monoclinic ZrO<sub>2</sub>, Rh<sub>Zr</sub>, charge -2, spin 1/2, about C1 symmetry, nucleus: Zr with 7 O at 1.98 to 2.27 Å, 3.26 Å from the atom with the most spin by HSE06 (remark: hardly checked against measurements for such a metal; this charge is never the stable one; the isotropic part is numerically unsure by about 3 MHz; the isotropic part lacks core polarization) → a<sub>iso</sub>(⁹¹Zr) 2.14 MHz